First-principles data

OH-terminated m-ZrO₂(001) (7.5 bridging OH nm⁻²), C atom (in C6H17HfN2O; bonded to 3 H and N; one of 2 alike) of the adsorbed product of the step O-Hf(NEtMe)3* + H2O → O-Hf(NEtMe)2(OH)* + HNEtMe (earlier: Hf(NEtMe)4 binds at O-H and loses NEtMe as HNEtMe), surface concentration Γ = 0.93 nm⁻²; r2SCAN on r2SCAN+rVV10 geometries (remark: the product may have lower forms); Bader atomic charge q(C) in the electronic ground state 0.36 e; Bader charge on core-ionised C, counting the hole's positive charge -0.77 e; Bader electrons gained by the adsorbate upon core-hole creation (overestimates the charge transfer) 0.13; highest minus lowest initial-state C 1s core-level shift (CLS) among like atoms 0.24 eV
c-Si, nearest-neighbor In_Si–Niᵢ pair, charge 0, spin 1/2, about Cs symmetry, nucleus: Si with 4 Si at 2.33 to 2.36 Å, 4.47 Å from the atom with the most spin, mean of 2 alike; HSE06 hybrid DFT; spin density integrated over the atom's Voronoi cell 0.019 electrons; atomic s spin population ρ_s (PAW sphere) 0.002 electrons; p contribution to the site's PAW-sphere spin magnetisation 0.009 electrons
non-crystalline In-Zn oxide of metal composition In:Zn = 1:3, In atom (bonded to 6 O; 3.69 Å from the defect) at interstitial H (charge -1; as H on metal; nearest metals Zn at 1.6 Å, Zn at 1.7 Å, Zn at 2.0 Å, Zn at 2.6 Å and Zn at 3.4 Å); HSE06 on r2SCAN geometries (remark: such values missed their lab check, which had only other elements; a learned potential made the glass; usually not the lowest form at this charge); nuclear quadrupole interaction constant C_Q(¹¹⁵In) -241 MHz
bare θ-TaN(0001), ending in Ta, Cl atom (bonded to 3 Ta of the surface; one of 3 alike) of reacted MoCl5 (split into Cl2Mo (on Ta) and 3 × Cl (on Ta)), surface concentration Γ = 1.12 nm⁻²; r2SCAN ΔSCF on r2SCAN+rVV10 geometries (remark: not checked against measurements; the surface is metastable, as it has a lower form; other products may be lower); Cl 2p3/2 BE shift (after adding the work function of the surface without adsorbates, reference: Cl attached to H in HCl vapor) -2.15 eV; Cl 2p3/2 BE shift, initial-state part (adsorbate-free surface WF added, reference: Cl bonded to H in gas-phase HCl) 1.99 eV; Cl 2p3/2 BE shift due to final-state effects, referenced to Cl bound to H in HCl vapor (WF of the adsorbate-free surface added to the BE) -4.14 eV
gas-phase dissociative ionization e⁻ + SeH(OSiMe3) → Se(OSiMe3) + H⁺ + 2 e⁻; PBE0-D3(BJ)//ωB97X-D3(BJ) (remark: not checked against measurements); thermochemical onset at 0 K 16.52 eV
Sb_2 adsorbed on the (2×1) O/Mo(110) surface with 0.50 ML O in triply coordinated sites, most stable structure found, including reactions with the surface; DFT (PBEsol) (remark: the same calculation in r2SCAN+rVV10 missed its lab check; it reacts with the surface, and a lower structure may well be missing); binding energy per atom relative to isolated adatoms (positive = bound) 0.29 eV; E_bind per atom, free-atom reference (positive = stable) 3.89 eV
Al(hfac)I2 adsorbed on Al/Cu-terminated η2-CuAl(001) (axes b < c < a), hfac: hexafluoroacetylacetonate; RPBE//rev-vdW-DF2 (remark: the same calculation in rev-vdW-DF2 missed its lab check on binding energies); Gibbs free energy change on adsorption (harmonic) at 200 °C and 10 Pa 0.71 eV; Gibbs free energy change on adsorption (harmonic) at 300 °C and 10 Pa 1.03 eV; Gibbs free energy change on adsorption (harmonic) at 400 °C and 10 Pa 1.34 eV
bare La₂O₃(0001) in its hexagonal polymorph, ordered monolayer of the carboxylic acid C11H5F17O2 (R-COOH → RCOO* + H*, R = 1H,1H,2H,2H-perfluorodecyl, H* on a surface anion), grafting density 2.99 molecules/nm², 2 per simulation cell; BEEF-vdW on rev-vdW-DF2 geometries (remark: this kind of calculation missed its lab check; such changes were mostly too negative; includes a rearrangement of the surface); Φ_coated − Φ_uncoated (step in E_vac at zero band bending) 0.06 eV
non-crystalline Ga-Zn oxide of metal composition Ga:Zn = 1:5, Zn atom (bonded to 4 O; 3.65 Å from the defect) at an O vacancy (charge +2; the missing O was bonded to 1 Ga and 3 Zn; nearest metals Zn at 2.2 Å, Zn at 2.4 Å, Zn at 2.8 Å, Ga at 2.9 Å and Ga at 3.1 Å); HSE06 on r2SCAN geometries (remark: such values missed their lab check; a learned potential made the glass; includes a lasting rearrangement of the glass); ⁶⁷Zn NQCC (C_Q) 10.4 MHz
beta-Si₃N₄ (space group #176), Cd_Si defect, charge 0, spin 1, about Cs symmetry, nucleus: Cd with 4 N at 2.03 to 2.13 Å, part of the defect, 2.1 Å from the atom with the most spin; PBEsol on HSE06 geometries; spin density integrated over the atom's Voronoi cell 0.042 electrons
bare amorphous Al2O3, C atom (bonded to 3 H and O) of intact adsorbed MeOH, coverage 0.90 per nm²; HSE06 ΔSCF on r2SCAN+rVV10 geometries (remark: one small patch, and a learned potential made the glass; at best metastable, as a reacted form is lower); BE(C 1s) relative to E_vac of the surface prior to adsorption (single-line experimental calibration) 293.68 eV
reaction CCHCHCHC* → CCHCHCC* + H* on Al-terminated D023-ZrAl₃(110); rev-vdW-DF2 (remark: this method missed its lab check); intrinsic activation energy of the surface step, from the adsorbed reactant 1.01 eV
amorphous InGaZnO4, one Kr atom, at one cell's bottleneck, centred 1.64 Å from the nearest atom of the undisturbed glass, closest contact Kr to Zn 2.60 Å, at the transition state; r2SCAN+rVV10 (remark: a learned potential made the glass; bonds of the glass change; the gas only turns or shifts at the saddle; one of the path's saddles is unconfirmed, so the barrier may be too low; a lower path may be missing); Bader atomic charge Q(Kr) 0.01 e; largest shift in position of a host atom 1.67 Å; glass-network distortion energy ΔE_dist 3.02 eV; strain energy still stored in the matrix after removal of the gas species 0.54 eV
otherwise H-covered 2×1 surface of 3C-SiC(001), reaction H(g) + CH3* → CH2* + H2(g) (abstraction by a radical) at a surface Si atom, H on an adjacent Si, 1.52 nm² surface cell; RPBE//r2SCAN+rVV10 (remark: not checked against measurements; the surface has already gained unpaired spins); ΔE_ads before reaction (negative if bound) -0.51 eV
Ni₂Al₃ (space group #164), Arᵢ diffusion, fast-diffusion direction, parallel to the (001) plane; r2SCAN+rVV10 + harmonic transition-state theory on rescaled r2SCAN geometries and vibrations (remark: not checked against measurements; one saddle of the network is mostly a move of host atoms, with an assumed prefactor; most of the impurity would be trapped at vacancies, so a measured diffusivity would be lower; reaching this path from the most stable site may cost more); log10 of the diffusion coefficient in m²/s at 100 °C -22.6; log10 of the diffusion coefficient in m²/s at 400 °C -15.6; log10 of the diffusion coefficient in m²/s at 800 °C -12.4; diffusion E_a (local Arrhenius slope, 400 °C) 1.16 eV; base-10 logarithm of the Arrhenius prefactor for diffusion in m²/s at 400 °C -6.9
Cl diffusion along the Σ27 (115)[1-10] symmetric tilt grain boundary in fcc Cu; r2SCAN meta-GGA (remark: this method missed its lab check); segregation energy relative to the most stable site in bulk Cu (negative = favourable) -0.52 eV
clean (100)-oriented TiN surface, surface Ti atom (bonded to H and 5 N; 0.1 Å below the adsorbate-free surface's top heavy atom) beside intact adsorbed AlHMe2, surface concentration Γ = 0.86 nm⁻²; RPBE ΔSCF on r2SCAN+rVV10 geometries (remark: its lab check passed, but had no case like this; its calibration, in a metal, may not carry over); Ti 2p3/2 core-level binding energy relative to E_F (calibrated against one experimental peak) 454.74 eV
α-cristobalite SiO2(101) with 4.9 single silanols per nm², band of the C-O stretch of O bonded to C and Hf (mixed with the rock of CH3 bonded to C; the lower in wavenumber of 2 such; 2 modes per cell) at the reacting site after the step O-H* + Hf(OiPr)4 → O-Hf(OiPr)3* + iPrOH, 1.6 nm² cell; r2SCAN+rVV10 (remark: not checked against measurements; the product may have lower forms); IR intensity per cell from the dynamic dipole normal to the surface 170 km/mol
amorphous In-Ga oxide (In:Ga = 1:1), H atom (neighbours In at 1.73 Å (which has 4 O); nearest O at 2.33 and 2.72 Å) at an O vacancy with one H 2.5 Å away (charge -1; as H on metal; the missing O was bonded to 3 In; the metals nearest to the vacant site are In at 1.6 Å, In at 1.9 Å, In at 2.2 Å, Ga at 3.2 Å and In at 3.5 Å); r2SCAN meta-GGA (remark: such values missed their lab check, which had only other elements; a learned potential made the glass; metals trap two of the electrons, and in HSE06 such forms are almost never as stable as charge +1); ²H QCC (C_Q) 0.057 MHz; asymmetry η_Q of the quadrupole coupling tensor 0.18
Ru (space group #225), hydrostatic tensile loading; RPBE (remark: past the first instability in r2SCAN); negative pressure −P at an average linear strain of 16% 41.3 GPa; negative pressure −P at an average linear strain of 18% 40.1 GPa
amorphous In-Ga-Zn-O (In:Ga:Zn = 1:1:4), O atom (bonded to 1 In, 1 Ga and 2 Zn at 1.84 to 2.25 Å), defect-free quenched configuration #5; LAK on r2SCAN geometries (remark: such values missed their lab check; a learned potential made the glass); ¹⁷O quadrupole coupling constant (C_Q) 2.85 MHz
one added water molecule (whole or as two hydroxyls) in amorphous Ga2O3, Fermi level at the conduction band minimum, against water vapour; r2SCAN meta-GGA (remark: a learned potential made the glass; not checked against measurements, and a related check on crystals missed; without dispersion); spread (standard deviation) of the formation energy across near-void sites, charge state 0, dissociated into two hydroxyls 0.52 eV; std. dev. of E_form over void-side sites for the whole molecule at q = 0 0.42 eV
WSi₂ (space group #139), Ga_W defect; PBEsol on r2SCAN geometries (remark: not checked against measurements; may not be converged with the cell's size); defect formation energy of dissolved Ga, chemical potentials fixed by bulk Ga and bulk W 4.29 eV
the aqueous cleavage of the Si-N bond of SiF3-NHSi(CH3)3 (a cluster model of SiCN) by H3PO4, 3 further explicit waters, etchant at 1 mol/L, associative path; PBE0-D3(BJ)/SMD//B3LYP-D4 (remark: this method missed its lab check; the change with temperature is unreliable; rough, as its top isn't a saddle; ωB97M-V's Si-N barriers are far below those from measured etch rates); log10 of the pseudo-first-order Eyring rate constant per bond in s⁻¹ at 80 °C and 1 mol/L etchant 3.6; log10 of the pseudo-first-order Eyring rate constant per bond in s⁻¹ at 160 °C and 1 mol/L etchant 5.5